First-principles data

CH3NCH on Si-terminated NiSi2(111) | r2SCAN+rVV10//rev-vdW-DF2 (remark: the same calculation in rev-vdW-DF2 missed its lab check) | formation energy relative to CH4(g), NH3(g) and H2(g) 2.67 eV
a free-standing (110) film of 8 cation layers cut from monoclinic (P21/c) ZrO2, with 2 H2O taken up on each face per 39 Å² cell | r2SCAN+rVV10 (remark: not checked against measurements) | mean Bader charge of the cations in cation layer 1, counted inward from the surface and averaged over the two faces 2.66 e | mean Bader charge of the cations in cation layer 2, counted inward from the surface and averaged over the two faces 2.68 e | mean Bader charge of the cations in cation layer 3, counted inward from the surface and averaged over the two faces 2.67 e | mean Bader charge of the cations in cation layer 4, counted inward from the surface and averaged over the two faces 2.67 e
TiN(100) (clean surface), C6H6 adsorbed, A = 1.16 nm² per cell | transition-state theory on optB88-vdW//r2SCAN+rVV10 (remark: not checked against measurements) | Arrhenius desorption activation energy of the intact molecule at 250 °C 0.68 eV | log10 of the rate constant for non-dissociative desorption in s⁻¹ at 150 °C 7.2 | log10 of the rate constant for non-dissociative desorption in s⁻¹ at 250 °C 8.8 | log10 of the rate constant for non-dissociative desorption in s⁻¹ at 350 °C 9.8 | log10 of the rate constant for non-dissociative desorption in s⁻¹ at 450 °C 10.5
MoP in P-6m2, free-standing 0.8 nm thick (0001) film, 5 atomic layers, both faces Mo-terminated | PBEsol on rescaled r2SCAN geometries (remark: functionals differ widely on its moments) | maximum atomic magnetic moment 0.00 Bohr magnetons
rutile GeO2 in P42/mnm, substitutional W on the Ge site (W_Ge), lowest-energy structure taken separately for each charge | DD-r2SCAN (remark: not checked against measurements) | (+/0) level relative to the valence band maximum 3.89 eV | pressure coefficient of ε(+1/0) − EV 9 meV/GPa | linear pressure coefficient of E_CBM − ε(+1/0) 43 meV/GPa
cyclic CH2CH2CH2CH2CH2CH2 adsorbed on the Co(0001) surface | RPBE//rev-vdW-DF2 (remark: the same calculation in rev-vdW-DF2 missed its lab check) | adsorbate binding energy (negative = attractive) 0.38 eV | E_f (vs. CH4(g), H2(g)) 5.10 eV
monoclinic AgBi6S9 in C2/m, after r2SCAN structural relaxation, unit cell with b < a < c | PBEsol + Boltzmann transport with a constant relaxation time (remark: the same calculation in r2SCAN missed its lab check on Hall coefficients for a constant mean free path; without dispersion, so weakly bound layers or chains may lie too far apart; a component's sign depends on the scattering that is assumed; so anisotropic that a polycrystal's value can lie far from the mean; numerically unsure, as it hardly conducts in one direction) | 295 K ordinary Hall coeff. (low field, avg. over directions, − for electrons, + for holes) -39.7 ×10⁻¹⁰ m³/C
amorphous 2:1:2 indium-gallium-zinc oxide, O atom (bonded to 1 In and 2 Ga; to 2 In and 2 Ga without the defect; 2.79 Å from the defect) at an O vacancy holding two H (charge 0; as two H on metals; the missing O was bonded to 1 In, 1 Ga and 2 Zn; nearest metals Zn at 2.0 Å, Zn at 2.0 Å, Ga at 2.5 Å, In at 2.8 Å and Zn at 3.1 Å) | r²SCAN (remark: not checked against measurements; a learned potential made the glass; includes a lasting rearrangement of the glass; with the core hole its sign may differ) | initial-state chemical shift of the O 1s binding energy from its mean in the defect-free film -0.02 eV | initial-state contribution to the O 1s binding energy shift, referenced to the same atom with no defect present 0.07 eV
amorphous SiO2 film surface with an areal OH density of 4.1/nm², reaction MoF6 → MoF5* + F* at a full inhibitor layer of acetic acid (bound by AcOH + OH* → C2H3O2* + H2O; 3.4 per nm²), A = 1.45 nm² per cell | optB88-vdW//r2SCAN+rVV10 (remark: not checked against measurements; an unconfirmed saddle; one patch of a glass that a learned potential made; the slab has a lower form) | transition-state energy relative to the separated reactants 1.01 eV | activation energy Ea referenced to the adsorbed state 1.45 eV
the gas-phase dissociation HfI(NMe2)⁺ → HfI + NMe2⁺ | ωB97M-V//ωB97X-D3(BJ) (remark: not checked against measurements; a ground state's spin is unsure; the ion is taken intact, though it has a lower isomer) | energy change on dissociation at 0 K 6.36 eV
an isolated pair of neutral Pd and La atoms, lowest electronic state found, positive if the La end is positive | scalar-relativistic r2SCAN | dipole moment μ at an interatomic distance of 1.4 Å 6.37 D | dipole moment μ at an interatomic distance of 1.5 Å 6.33 D | dipole moment μ at an interatomic distance of 1.6 Å 6.13 D | dipole moment μ at an interatomic distance of 1.8 Å 3.13 D | dipole moment μ at an interatomic distance of 2 Å 3.20 D | dipole moment μ at an interatomic distance of 2.2 Å 3.52 D
beta-Si3N4, substitutional C on the N site (C_N), charge 0, spin 1/2, on the N site with 3 Si at a mean 1.73 Å, about C3h symmetry, nucleus: N with 3 Si at 1.73 Å, 5.79 Å from the atom with the most spin, mean of 2 alike | DD-PBE0 on HSE06 geometries | a_iso(¹⁴N) 0.29 MHz | b(¹⁴N) in A∥ = a + 2b 0.20 MHz | quadrupolar coupling constant CQ for nitrogen-14 -2.30 MHz | Voronoi spin population of the atom 0.003 electrons
Cl-precovered (5.5 nm⁻²), Al-terminated θ-CuAl2(001) with adsorbed Al(CH3)3, in-plane cell area 1.46 nm² | rev-vdW-DF2 (remark: the surface itself rearranges; the layer rearranges into a higher form than its reference, and a lower one may exist) | minimum bond length from adsorbed-species carbon to surface aluminum 2.07 Å | longest intra-adsorbate Al-C bond length 2.27 Å
SnMe4 adsorbed on bare Cu(111), coverage 1.14 per nm², intact | r2SCAN+rVV10 (remark: this method missed its lab check) | electronic adsorption energy ΔE_ads, exothermic negative -0.57 eV
bare Ru(0001) versus amorphous Si3N4 with 4.3 NH2 and 4.3 NH per nm², initial uptake of (diisopropylamino)silane after the inhibitor (dimethylamino)trimethylsilane (100 Pa; a full layer wherever it stays), precursor at 10 Pa | transition-state theory on optB88-vdW//r2SCAN+rVV10 (no better than guessing on published processes) (remark: r2SCAN+rVV10 missed its lab check on sticking probabilities; first steps on ideal surfaces, not a film's selectivity; one patch of a glass that a learned potential made; the slab has a lower form; this approach missed its lab check on selectivity; uptake on Ru(0001) may be too high; uptake on Si3N4 may be too low) | log10 of the Ru(0001)/Si3N4 uptake rate ratio at 150 °C 11.4 | log10 of the Ru(0001)/Si3N4 uptake rate ratio at 250 °C 10.4 | log10 of the Ru(0001)/Si3N4 uptake rate ratio at 350 °C 9.8
bare (110) face of tungsten, reaction Hf(NMe2)4 → Hf(NMe2)3* + NMe2* (Hf(NMe2)4 = tetrakis(dimethylamido)hafnium) at a full inhibitor layer of hexanethiol (bound by HexSH → C6H13S* + ½ H2; 6.1 per nm²), less one molecule per cell,, A = 1.48 nm² per cell | optB88-vdW//r2SCAN+rVV10 (remark: not checked against measurements; from a constrained structure, not a true saddle; the reference layer relaxed to a lower form) | transition-state energy relative to the separated reactants 6.48 eV | activation energy Ea referenced to the adsorbed state 7.51 eV | ΔETS = ETS(with inhibitor) − ETS(without inhibitor), best site on each surface 9.44 eV
aqueous equilibrium [Si(C6H4O2)(OH)3]⁻ + C6H6O2 ⇌ [Si(C6H4O2)2(OH)]⁻ + 2 H2O, ligand, in any protonation state: catecholate | ωB97M-V/SMD//B3LYP-D4 with 12 explicit outer waters plus a DLPNO-CCSD(T) correction found without them (remark: not checked against measurements, and ωB97M-V/SMD's mean absolute error on binding constants is 1.8 log units) | log K at 25 °C 3.5
amorphous Ga-Zn oxide (Ga:Zn = 1:2), Zn atom (neighbours O at 1.91, 1.99, 1.99 and 2.03 Å; nearest metal Zn at 2.78 Å; 2.46 Å from the defect) at interstitial H (charge +1; as a hydroxyl; nearest metals Zn at 2.5 Å, Zn at 2.5 Å, Zn at 2.5 Å, Zn at 2.9 Å and Ga at 2.9 Å) | r2SCAN ΔSCF (remark: not checked against measurements; a learned potential made the glass; without the cell's charged background, about 0.2 eV higher per unit of positive charge) | ΔEB(Zn 2p) with respect to the pristine-film Zn average 0.79 eV
cubic In2O3, Ge–N complex (Ge_In–N_O), charge +3, spin 1/2, on the In site with 6 O at a mean 2.19 Å, about C1 symmetry, nucleus: In with 5 O at 2.12 to 2.15 Å, 2.88 Å from the atom with the most spin | DD-PBE0 on HSE06 geometries | ¹¹⁵In nuclear quadrupole coupling constant 238 MHz | Voronoi spin population of the atom 0.002 electrons
gaseous ScCl3(NH3)⁻, doublet, anion of: amminetrichloroscandium | ωB97X-D3(BJ) | Sc partial atomic charge (Hirshfeld) 0.13 e | least positive chlorine partial atomic charge (Hirshfeld) -0.43 e | maximum Hirshfeld partial charge among the Cl atoms -0.42 e | ammine ligand charge (Hirshfeld) 0.15 e | net Hirshfeld spin population at the Sc site 0.89 | Hirshfeld spin population per Cl atom 0.02
V_O with added N near the a-SiO2/a-InGaZnO4 interface (model 2), 2.3 angstroms inside the InGaZnO4 (amorphous) from interface 1 | HSE (remark: one site in one model; the defect moves or rebonds away from this site; an unsure charge correction; a lower structure may be missing; not checked against measurements) | N binding energy with EF at the conduction band edge of a-InGaZnO4 (free-atom reference, positive = bound) 3.59 eV
pair of neutral Cd and Sb atoms in vacuum, lowest state found, V(r)/(Z_1Z_2e²/4πε_0r) | scalar-relativistic r2SCAN (remark: not checked against measurements) | screening function of the repulsive pair potential at 0.8 Å 0.0156 | screening function of the repulsive pair potential at 0.9 Å 0.0112 | screening function of the repulsive pair potential at 1 Å 0.00803 | screening function of the repulsive pair potential at 1.1 Å 0.00568 | screening function of the repulsive pair potential at 1.2 Å 0.00399 | screening function of the repulsive pair potential at 1.3 Å 0.00279
a-Al2O3 (7.2 F/nm²), intact adsorbed SiH2Cl2, coverage = 0.90/nm2 | r2SCAN on r2SCAN+rVV10 geometries (remark: one small patch, and a learned potential made the glass; the surface is metastable, as it has a lower form) | vacuum-level shift upon adsorption (vs. the adsorbate-free surface) -0.41 eV
non-crystalline InGaZnO4, Ga atom (bonded to 4 O; 3.88 Å from the defect) at interstitial H (charge -1; as H on metal; nearest metals Zn at 1.7 Å, Zn at 1.7 Å, Ga at 2.8 Å, Zn at 3.4 Å and Ga at 3.5 Å) | r²SCAN (remark: such values missed their lab check; a learned potential made the glass; usually not the lowest form at this charge; includes a lasting rearrangement of the glass) | C_Q(⁷¹Ga) -11.3 MHz | quadrupole asymmetry parameter η 0.62
otherwise adsorbate-free Si(001)(2×1), band of the Si-Cl stretch of Cl bonded to Si (mixed with the motion of the slab's own bonds; one mode per cell) at the reacting site before the step Cl* + H* → HCl(g) (at the two atoms of one dimer (Si-Cl and Ge-H)), in-plane cell area of 2.4 nm² | r2SCAN+rVV10 (remark: not checked against measurements; this method's intensities are noisy on Si and Ge, and weak ones by twofold or more) | IR intensity per cell with the field normal to the surface 24 km/mol
w-Al0.67Sc0.33N:Gd with Gd at 16.7% of cation sites, σ = 0, single SQS configuration, Al24Sc16Gd8N48 | HSE (remark: this method missed its lab check; 4f levels left out) | calculated band gap (counting any defect levels) 3.87 eV
amorphous 3:2:1 indium-gallium-zinc oxide, O atom (neighbours Ga at 1.87 Å (which has 3 O), Zn at 1.91 Å (4 O), Zn at 1.98 Å (4 O), In at 2.44 Å (6 O); 3.86 Å from the defect) at an O vacancy (charge +1; the missing O was bonded to 1 In and 2 Ga; nearest metals In at 2.1 Å, Ga at 2.2 Å, Ga at 2.4 Å, Ga at 3.2 Å and In at 3.8 Å) | LAK on r2SCAN geometries (remark: a learned potential made the glass; this form is never the stable one in HSE06) | s-orbital spin population in the atom's PAW sphere 0.004 electrons | p-orbital spin population in the atom's PAW sphere 0.047 electrons
SiO2 on (001) silicon (model 3), Si dangling bond (backed by three Si, a centre of the Pb family) with N in place of the Si near the interface, z = 0.9 Å into Si, with z = 0 at interface 1 | r²SCAN (remark: one site in one model; not checked against measurements) | passivation reaction energy (negative if exothermic) exchanging atoms with N2 molecules and Si (Fermi level at mid-gap of Si) -1.94 eV
free-standing (001) slab of monoclinic (P21/c) Hf0.5Zr0.5O2 with 6 cation layers, ordering: alternating Hf/Zr planes, added O (as peroxide): 2 per face per cell, cell area: 27 Å² | r2SCAN+rVV10 (remark: not checked against measurements) | mean bond length of peroxide O bound to 2 cations (at the face with the higher vacuum level) 2.14 Å | mean Bader charge of peroxide O bound to 2 cations (at the face with the higher vacuum level) -0.69 e
pair of neutral Cd and Bi atoms in vacuum, lowest electronic state found, head-on collision, vs. center-of-mass energy | scalar-relativistic Hartree-Fock (remark: not checked against measurements; lacks spin-orbit coupling, which matters here) | r_min at 1 eV 2.527 Å | r_min at 3 eV 2.238 Å | r_min at 10 eV 1.892 Å | r_min at 30 eV 1.595 Å | r_min at 100 eV 1.297 Å
am-HfO2 with a surface OH concentration of 6.7 per nm², surface Hf atom (bonded to 6 O, and to S of the adsorbate; 3.3 Å below the adsorbate-free surface's top heavy atom) beside intact adsorbed PhSH, coverage = 0.84/nm2 | r2SCAN ΔSCF on r2SCAN+rVV10 geometries (remark: its lab check passed, but had no case like this; one small patch, and a learned potential made the glass; its calibration, in a metal, may not carry over; less sure for a transition metal in a compound) | Hf 4f7/2 core ionization energy (relative to the vacuum level of the surface with no adsorbate, calibrated using one experimental peak) 20.77 eV
reaction Ru(cymene)(chd)* + O* → Ru(cyclo[C(CH(CH2)(CH3))CHCHC(CH3)CHCH])(chd)* + OH* on Ru(10-15), chd: 1,3-cyclohexadiene, cymene: p-cymene | optB88-vdW//rev-vdW-DF2 (remark: the same calculation in rev-vdW-DF2 missed its lab check; close to its periodic image, so may depend on the cell's size; the barrier may be far too high, as the path may not begin at the reactant's lowest pose) | energy barrier measured from the isolated adsorbed reactants 2.09 eV